DFT results

NH2NH adsorbed on Ru(0001) precovered with 1.3 (EtCp) per nm², 1.59 nm² cell by rev-vdW-DF2 → shortest interfacial N–Ru bond, adsorbate N to surface Ru 2.11 Å, adsorbate N–H bond length 1.03 Å, d_N–N of the adsorbed species 1.45 Å